DFT results

Task: estimate the r2SCAN meta-GGA result for P substituting for Ru at the RuAl(110)/Ta-terminated WC-type TaN(0001) coincidence interface (solute on an Ru site, 1.1 Å from the interface, 1.51 nm²/solute, 6:10 matched surface cells, rotated 24.7°, TaN strained by 1.6%/-0.5%) (remark: not checked against measurements; an idealized interface, with no sites tried inside the TaN; a lower, rearranged form isn't counted).
Answer: segregation energy from a substitutional site in bulk RuAl (negative if bound) -0.59 eV

Task: estimate the r2SCAN meta-GGA result for Ti substituting for Al at the Σ5 (210)[001] symmetric tilt grain boundary in RuAl with the CsCl structure (solute on the Al site 2.1 Å away from the interface plane, boundary area of 1.19 nm² per solute atom) (remark: not checked against measurements).
Answer: segregation energy from a substitutional site in bulk RuAl (negative if bound) 0.13 eV

Q: What does r2SCAN meta-GGA give for Ti substituting for Ru at the coincidence interface of RuAl(110) with N-terminated TiN(111) (one solute atom per 1.64 nm², matched at 13:21 surface cells, rotated by 11.3°, TiN strained by 1.7% and -1.2%) (remark: not checked against measurements; an idealized interface, with no sites tried inside the TiN)?
A: The segregation energy from a substitutional site in bulk RuAl (negative if bound) (most stable site) is -2.50 eV.

Q: What does RPBE give for substitutional Si on the Ru site at the RuAl(110)/Ti(0001) coincidence interface (A = 1.26 nm² per solute, coincidence lattice of 10:18 surface meshes, azimuthal rotation 5.3°, Ti strained by -2.2% and -4.2%) (remark: not checked against measurements; an idealized interface, with no sites tried inside the Ti)?
A: The segregation energy from a substitutional site in bulk RuAl (negative if bound) (most stable site) is -0.03 eV.

Task: estimate the DFT (PBEsol) result for Mo substituting for Ru at the coincidence interface of RuAl(110) with Si-terminated 3C-SiC(111) (one solute atom per 1.64 nm², matched at 13:20 surface cells, rotated by 16.1°, SiC strained by 0.8% and -1.3%) (remark: not checked against measurements; an idealized interface, with no sites tried inside the SiC).
Answer: segregation energy from a substitutional site in bulk RuAl (negative if bound) (most stable site) -0.64 eV

Q: What does r2SCAN meta-GGA give for Al-site Ru at the coincidence interface of RuAl(110) on O-terminated α-quartz SiO₂(0001) (Al replaced by an antisite 0.6 Å from the interface, coverage one antisite per 1.26 nm², 10 and 6 surface cells matched, relative rotation 0°, SiO₂ strained 1.1% and -1%) (remark: not checked against measurements; an idealized interface, with no sites tried inside the SiO2; the partner has distorted; the host has moments that may be an artifact; the interface was relaxed in a higher electronic state)?
A: The segregation energy from a substitutional site in bulk RuAl (negative if bound) is 0.17 eV.